When ScTeI [Pmmn] is calculated with r2SCAN+D3, the formation energy is -1.4 eV/atom.